Q: What does r2SCAN+rVV10 give for LiGe2As3 in Cc?
A: The bulk modulus B is 52 GPa.

Task: estimate the r2SCAN+rVV10 result for rhombohedral Pt2Nd3 in R-3, #148.
Answer: density 10.49 g/cm³, signed distance to the hull of all other phases (positive above) 12 meV/atom and density of states at the Fermi level 0.90 per eV per atom

Task: estimate the r2SCAN+U result for TlBa8Cr7F40 in P1.
Answer: formation energy per atom -3.53 eV atom⁻¹

Task: estimate the r2SCAN+U result for orthorhombic MnNi6O8 (011) in Cmmm, #65.
Answer: γ_surf 1.22 J/m2

Task: estimate the band alignment (HSE06, as a correction to r2SCAN+rVV10) result for the (10-11) surface of BaMg2P2 in P-3m1.
Answer: HER driving force of conduction-band electrons at pH 7 from HSE06 1.89 eV, E(O₂/H₂O) − E_V (HSE06, pH 7) -1.33 eV and HSE06 limiting driving force for water splitting at pH 7 on the most stable surface -1.33 eV

Task: estimate the DFT (r2SCAN) result for hexagonal Be3SrO4 (10-11) in P-62c, #190.
Answer: γ_surf 1.32 J/m2

Q: What does G0W0 with spin-orbit coupling give for cubic Ga3InAs4 in P-43m, #215?
A: The computed bandgap energy is 0.93 eV.
Experimentally, In0.25Ga0.75As (alloy, F-43m) has a band gap of 1.18 eV (film, strained on GaAs, optical measurement).

Q: What does DFT (r2SCAN) give for the (01-12) surface of ThAl4C4 in P-3m1?
A: The IP is 3.92 eV.

Q: What does r2SCAN+U give for Li4Ni3V2Sb3O16 in Cm?
A: The mean atomic volume is 10.8 Å³/atom.

Task: estimate the r2SCAN+rVV10 result for monoclinic InTeS in P21/c, #14.
Answer: bulk modulus B 37 GPa

Q: What does HSE06, as a correction to r2SCAN+rVV10 give for tetragonal In3AgAs2S2 (001) in P-4m2, #115?
A: The IP (HSE06) is 5.70 eV and the EA (HSE06, most stable surface) is 4.91 eV.

Task: estimate the r2SCAN+rVV10 result for hexagonal MoS2 (0001) in P63/mmc, #194.
Answer: γ_surf 0.19 J/m2